Tricarbonyl(trimethylenemethane)ruthenium adsorbed on a full inhibitor layer of benzotriazole (bound by benzotriazole + OH* → C6H4N3* + H2O; 2.1 per nm²), less one molecule per cell, on a-SiO2 (4.1 OH/nm²) (1.45 nm² supercell, gas pressure 10 Pa) was studied in transition-state theory on rev-vdW-DF2//r2SCAN+rVV10 (remark: not checked against measurements; one patch of a glass that a learned potential made; the reference layer relaxed to a lower form; the slab has a lower form; with estimated vibrations), where its log10 of the equilibrium fractional coverage by the intact molecule, ignoring reactions (250 °C) equals -8.1.
Within transition-state theory on HSE06-D3(BJ)//r2SCAN+rVV10, MoCl5 adsorbed on a full inhibitor layer of butylphosphonic acid (bound by BuPO3H2 + OH* → PC4H10O3* + H2O; 3.4 per nm²), less one molecule per cell, on a-TiO2 (4.1 OH/nm²) (1.46 nm² supercell, gas pressure 10 Pa) (remark: not checked against measurements; one patch of a glass that a learned potential made; the reference layer relaxed to a lower form; with estimated vibrations) is found to have a log10 of the equilibrium fractional coverage by the intact molecule, ignoring reactions (400 °C) of -5.4.